## C (space group Fd-3m), Cr on C's site, charge -1, spin 1/2, about D2d symmetry
DD-PBE0 on HSE06 geometries results
total net spin on carbon atoms: 0.06 electrons
total net spin on chromium atoms: 0.94 electrons

## 4H-SiC, complex formed by a P-on-C substitution and a vanadium-on-Si substitution, 4H, q = 0, S = 1, kk configuration (quasi-cubic C and Si sites), C3v symmetry
DD-PBE0 on HSE06 geometries results
total net spin on carbon atoms: 0.12 electrons
total net spin on phosphorus atoms: 0.03 electrons
total net spin on silicon atoms: 0.17 electrons
total net spin on vanadium atoms: 1.69 electrons

## zinc-blende InP (space group No. 216), (C_{P} + V_{P}) complex, charge state +1, total spin 1/2, point group approx. Cs
PBEsol on HSE06 geometries results
remark: this charge is never the stable one
total net spin on carbon atoms: 0.01 electrons
total net spin on indium atoms: 0.69 electrons
total net spin on phosphorus atoms: 0.31 electrons